Computed values

crystal; symmetry; system; method; remark; result
a-InGaZnO4 at a low density of 5.53 g/cm³; -; "Zn atom (bonded to 4 O; to 5 O without the defect; 3.61 Å from the defect) at interstitial H (charge -1; as a hydroxyl; nearest metals Ga at 2.4 Å, In at 2.6 Å, In at 2.8 Å, Ga at 2.8 Å and In at 2.8 Å)"; LAK on r2SCAN geometries; "such values missed their lab check; a learned potential made the glass; the structure isn't a minimum in HSE06; metals trap two of the electrons, and in HSE06 such forms are almost never as stable as charge +1; includes a lasting rearrangement of the glass"; nuclear quadrupole coupling constant C_Q of ⁶⁷Zn 12.8 MHz
isolated slab with 6 metal-atom layers built from bulk non-polar Pbcn Hf0.5Zr0.5O2 in the (100) orientation; -; orientation given in the axes of a 4.9 × 5.7 × 5.2 Å cell, Hf planes alternating with Zr planes, both faces clean; r2SCAN+rVV10; not checked against measurements; "diagonal component of the surface stress tensor along the 5.21 Å cell edge (tension positive) -3.61 N/m; surface stress f⊥ (perpendicular to the 5.21 Å cell edge, positive for tension) -0.55 N/m; surface shear stress magnitude along the 5.21 Å cell vector 0.21 N/m"
Si(111), with one H on each top Si atom; -; etch step (*Si)SiH2Cl + H2O(g) → *SiH + SiH2Cl(OH)(g) (H2O breaking the last Si-Si back bond), 1.15 nm² cell; r2SCAN+rVV10; -; "silicon-oxygen distance in the transition-state geometry, for the bond that forms 1.79 Å; silicon-hydrogen distance in the transition-state geometry, for the bond that forms 2.06 Å; r(O-H) at the TS, bond broken 1.07 Å; Si-Si distance at the transition state, a bond that the reaction breaks 2.91 Å; lower bound on the magnitude of the transition-state imaginary frequency 484 cm⁻¹"
wet-etch step in which aqueous HF cleaves the Si-H bond of SiGe (modeled as the cluster Si(GeH3)F2-H); -; associative attack at 1 molar etchant, with 3 more water molecules included explicitly; LC-ωPBE-D3(BJ)/SMD//B3LYP-D4; this method missed its lab check; "Gibbs free energy of activation ΔG‡ at 25 °C for the greatest climb from the reactants or any previously reached minimum 60.6 kJ mol⁻¹; log10 k (Eyring, per bond, k in s⁻¹, 25 °C, 1 M etchant) 2.2"
Sr-doped wurtzite ZnO with Sr on 16.7% of cation sites; -; unstressed, disorder represented by a single Zn40Sr8O48 quasirandom cell; HSE06 on r2SCAN+rVV10 geometries; this method missed its lab check; computed band gap (counting any defect levels) 2.85 eV
amorphous SiO2 on amorphous InGaZnO4; -; "In atom (bonded to 5 O at 2.01 to 2.15 Å; 4.8 Å into the amorphous InGaZnO4 from the interface) in a stack"; HSE06 ΔSCF; "atoms' shifts narrowly missed their lab check; one small model of the interface"; In 3d XPS peak shift towards higher binding energy from the average position inside the amorphous InGaZnO4 -0.11 eV
BF2-OSi(OH)3 + HF2⁻ reaction in water (B–O cleavage, borosilicate glass cluster model); -; associative attack at 1 molar etchant, with 3 more water molecules included explicitly; LC-ωPBE-D3(BJ)/SMD//B3LYP-D4; "this method missed its lab check; rough, as its top isn't a saddle; a lower path may exist"; "Gibbs free energy of activation ΔG‡ at 25 °C for the greatest climb from the reactants or any previously reached minimum 114.1 kJ mol⁻¹; log10 k (Eyring, per bond, k in s⁻¹, 25 °C, 1 M etchant) -7.2"
splitting of Al(CH3)2F* into Al(CH3)F* + CH3* on the mixed aluminum/iridium-terminated IrAl(110) surface; -; -; r2SCAN+rVV10//rev-vdW-DF2; the same calculation in rev-vdW-DF2 missed its lab check; "activation barrier relative to the adsorbed reactant 0.18 eV; energy of the activated complex relative to the reactant in the gas phase -2.22 eV"
orthorhombic disilicon dinitride oxide (Si2N2O); Cmc21; B–vacancy complex (B(Si)–V(O)), charge +1, atom: Si with 3 N at 1.65 Å, 2.2 Å from the defect; PBEsol ΔSCF on r2SCAN geometries; "such values missed their lab check; the frozen core may make Si's shifts 10 to 20% too large"; EB(Si 2p) − EB(Si 2p, perfect crystal) 1.17 eV
interstitial O in a stack of monoclinic HfO2(010) sandwiched between W(110) electrodes; -; 2.5 angstrom beneath interface no. 1 within the electrode, 9.4×10¹³ per square centimetre; r²SCAN; "one site in one model; only its sign was checked against measurements"; change in the barrier to electrons at the gate electrode (positive when the effective work function goes up) 0.03 eV
CCHCHCHCCHC* on Rh(211); -; -; RPBE//rev-vdW-DF2; the same calculation in rev-vdW-DF2 missed its lab check; E_form using CH4 gas and H2 gas as references 9.05 eV
the reaction CCCCC* → CCC* + C2* on Al-terminated γ-TiAl(110); -; -; RPBE//rev-vdW-DF2; "the saddle has no imaginary mode on a rigid slab; the barrier may be too low, as DFT didn't follow the whole path"; activation barrier relative to the adsorbed reactant 1.31 eV
gas-phase dissociation RuMe → Ru + CH3; -; -; B2GP-PLYP-D3(BJ)//ωB97X-D3(BJ); "not checked against measurements; an atom's spin-orbit lowering may be too small"; energy required to break the bond at T = 0 K 2.22 eV
bare TiN (100) substrate; -; "Cl atom (bonded to Hf, and to Ti of the surface; one of 4 alike) of intact adsorbed HfCl4, surface coverage 0.86 nm⁻²"; PBEsol ΔSCF on r2SCAN+rVV10 geometries; not checked against measurements; ΔBE(Cl 2p3/2) vs. Cl bonded to Hf in HfCl4(g) (adsorbate-free surface work function Φ added) -3.65 eV
layered hexagonal AlN, held flat, with Hf substituted on 6.25% of cation sites and 2.08% of cation sites left vacant for charge compensation; -; unstressed, disorder represented by a single Al44Hf3N48 quasirandom cell; r2SCAN+rVV10; -; "average AIM (Bader) charge of Al 2.52 e; average AIM (Bader) charge of Hf 2.35 e; average AIM (Bader) charge of N -2.46 e"
Mo(110), with half a layer of O in threefold hollows (2×1); -; "Cl atom (in Cl4Ta; bonded to Ta, and to Mo of the surface) of reacted TaCl5 (split into Cl4Ta (on Mo and O) and Cl (on Mo)), coverage 0.89 per nm²"; r2SCAN ΔSCF on r2SCAN+rVV10 geometries; "not checked against measurements; other products may be lower"; "shift in chlorine 2p3/2 binding energy, referred to the vacuum level by adding the adsorbate-free surface's work function, from the average for nonequivalent Ta-bonded Cl atoms in TaCl5 vapor -1.93 eV; initial-state part of the Cl 2p3/2 shift (relative to Cl bonded to Ta in gaseous TaCl5, the mean over its unlike such atoms, after adding the adsorbate-free surface's work function) 0.38 eV; final-state (screening) part of the Cl 2p3/2 shift (relative to Cl bonded to Ta in gaseous TaCl5, the mean over its unlike such atoms, after adding the adsorbate-free surface's work function) -2.31 eV"
gas-phase dissociative ionization e⁻ + Rh(dmae)2 → Rh(dmae)⁺ + dmae + 2 e⁻; -; dmae: 2-dimethylaminoethoxo; PBE0-D3(BJ)//ωB97X-D3(BJ); not checked against measurements; thermochemical onset at 0 K 10.81 eV
O vacancy near the amorphous HfO2/amorphous In3GaZn2O8 interface; -; 6.3 Å into the amorphous In3GaZn2O8 from interface 2, total charge +2, reaction: H in the O vacancy + H on a nearby anion → the vacancy + H2; r²SCAN; "one path at one site in one model; the products have a lower arrangement; only H's modes are counted, with one too many at the saddle; not checked against measurements"; "zero-point energy of the transition state minus that of the reactant state, with hydrogen -0.115 eV; ZPE correction to the forward barrier (D) -0.081 eV; ΔZPE‡_rev (H) -0.005 eV; zero-point correction to the reverse barrier with deuterium -0.004 eV; reaction ZPE change, products minus reactants, with ¹H -0.109 eV; ZPE correction to ΔE_rxn with D in place of H -0.077 eV"
a-Si3N4 with an areal density of 4.3 per nm² for NH2 and 4.3 per nm² for NH; -; reaction N-H* + HfI4 → N-HfI3* + HI, 1.16 nm² surface unit cell, gas-phase pressure of 10 Pa; transition-state theory on optB88-vdW//r2SCAN+rVV10; "r2SCAN+rVV10 missed its lab check on sticking probabilities; its edge-sharing tetrahedra may be unusually reactive; one patch of a glass that a learned potential made; other bonds change too; the adsorbed by-product has given its proton to another atom; the slab has a lower form"; log10 of the back-reaction rate constant in s⁻¹ at 250 °C 5.9
Si3Ge (P-4m2) containing 1.5×10²¹ C atoms/cm³ in place of 12.5% of the Ge atoms; -; neutral dopants arranged periodically in an ordered alloy, fixed undoped r2SCAN cell, without spin-orbit interaction; r²SCAN; not checked against measurements; "host-core-aligned shift of the valence band maximum (VBM) with doping -0.029 eV; VBM spectral weight 91 %; C-projected weight of the valence-band edge 2.5 %; ΔEC on doping (host-core aligned) -0.023 eV; unfolded spectral weight of the conduction band minimum 90 %; CBM weight on C 5.1 %"
reaction Al(N(CH3)2)2(iPr-amd)* → Al(N(CH3)2)2* + iPr-amd* on Al/Ni-terminated NiAl(110); -; iPr-amd: N,N'-diisopropylacetamidinate; rev-vdW-DF2; this method puts whole depositions too far uphill; energy of reaction with all species adsorbed separately -0.08 eV
(101)-oriented α-cristobalite SiO2 with surface concentrations of 2.4 × 10¹⁴ OSi(CH3)3/cm² and 2.4 × 10¹⁴ OH/cm²; -; "surface O atom (bonded to Si, and to Si of the adsorbate; 3.3 Å below the adsorbate-free surface's top heavy atom) beside the adsorbed product of the step O-H* + SiMe3(NMe2) → O-SiMe3* + HNMe2, surface coverage 0.61 nm⁻²"; r2SCAN ΔSCF on r2SCAN+rVV10 geometries; "its lab check passed, but had no case like this; one of several forms of this termination; the product may have lower forms"; "EB(O 1s) (adsorbate-free surface E_vac = 0, calibrated to one experimental line) 536.67 eV; XPS chemical shift of O 1s from the substrate component -0.60 eV; initial-state term of ΔEB(O 1s) relative to the substrate line -0.42 eV; final-state contribution to the O 1s core-level shift relative to the substrate peak -0.18 eV"
*CH3CH2C(O)CHCCHCHCH → *CH3CHC(O)CHCCHCHCH + *H over Ru(0001); -; -; rev-vdW-DF2; -; "d(C–H) at the transition state for the bond being cleaved 1.47 Å; absolute value of the transition-state imaginary frequency, frozen slab 856 cm⁻¹; net charge on the adsorbate at the saddle point (Bader partitioning) -1.27 e; zero-point vibrational energy correction to the forward reaction barrier -0.13 eV"
gaseous TaClBr4⁻; -; doublet, anion of: tetrabromochlorotantalum; ωB97X-D3(BJ); -; "q_Hirshfeld(Ta) 0.35 e; q_Hirshfeld(Cl) -0.20 e; lowest net atomic charge on Br from Hirshfeld population analysis -0.33 e; highest net charge on an individual bromine atom from Hirshfeld population analysis -0.24 e; integrated spin density on the Ta atom (Hirshfeld partitioning) 0.78; integrated spin density on the Cl atom (Hirshfeld partitioning) 0.00"